First-principles data

PET-OMat-S (machine-learned potential) predicts that NaCaP (space group F-43m) has a mean atomic volume of 26.0 Å³ per atom.